First-principles data

MgTi4S8 in R-3m, P substituting for S (3-fold site), 1 in 32 | DFT-PBEsol | DOS near EF (about ±0.4 eV) 0.410 states/eV per atom
Ba8 Bi5 Se1 in I-4, neutral He interstitial defect, 28-atom cell, from the pure elements | hybrid DFT (HSE06) (remark: doubtful: it includes the strain energy of another functional's geometry) | defect formation energy 0.5 eV